When LiAgPbSnS₂Se₂ (P1) is calculated with r²SCAN (remark: doubtful), the CBM effective mass is 0.58 m0.
We ran GGA-PBEsol on MgCd₄S₂Se₃ (R3m) and found that its CBM effective mass is 0.10 m0.